1. amorphous InGaZnO4, O atom (bonded to 2 In and 2 Zn; 3.47 Å from the defect) at an O vacancy holding one H (charge -1; as H on metal; the missing O was bonded to 1 In and 3 Zn; nearest metals In at 1.4 Å, Zn at 2.2 Å, Zn at 2.4 Å, Zn at 3.0 Å and In at 3.2 Å): HSE06 on r²SCAN geometries (remark: such values missed their lab check; a learned potential made the glass; metals trap two of the electrons, and in HSE06 such forms are almost never as stable as charge +1; includes a lasting rearrangement of the glass) C_Q (e²qQ/h) of ¹⁷O 3.80 MHz